First-principles data

With PBEsol, we obtain for a freestanding sheet of Br6GeZn a unit-cell edge length a of 6.420 Å, an avg. NN distance r_NN of 2.504 Å and a thickness d from the bottommost to the topmost atom of 2.915 Å.